First-principles data

* MgIrRhAl (F4̄3m), Ir(Rh)⁰ defect, 32-atom supercell: HSE06 hybrid DFT density of electronic states g(E) within roughly 0.4 eV on either side of the Fermi level 0.225 states/eV per atom
* ScHf₂Fe₉ (R3̄m), Hf(Fe)⁰ defect (site 2 of 3), 36-atom supercell: r2SCAN meta-GGA density of electronic states g(E) within roughly 0.4 eV on either side of the Fermi level 0.539 states/eV per atom, spin polarisation near the Fermi level -19.76 %, total magnetic moment per cell 49.99 Bohr magnetons, largest atomic spin magnetic moment 2.630 Bohr magnetons
* Hf₃Pd₃Zn₂ (P6₃/mcm): HSEsol (remark: doubtful: the average over energy may be far from the value at the Fermi level itself, and can even change the other way) density of electronic states g(E) within roughly 0.4 eV on either side of the Fermi level 0.509 states/eV per atom
* L12 TiCo3 (Pm-3m): r2SCAN meta-GGA (remark: doubtful) density of electronic states g(E) within roughly 0.4 eV on either side of the Fermi level 0.762 states/eV per atom, spin polarisation near the Fermi level -89.62 %, largest atomic spin magnetic moment 1.281 Bohr magnetons